According to r2SCAN molecular dynamics, one impact of a neutral 25 eV Ar atom on amorphous SiO2 with 2.1 OSiMe3 and 2.1 OH per nm² (incident along the normal, on a line that passes 1.65 Å from H 1.5 Å above the top and 0.92 Å from O 1.2 Å below the top, slab at 0 K, at the moment of the greatest force on the projectile) (remark: one trajectory, not a mean; a learned potential made the glass) has a force acting on the projectile of 17.8 eV/Å, a d(projectile–nearest O) of 1.77 Å and a depth of the incident particle beneath the highest host atom (negative when above) of 0.10 Å.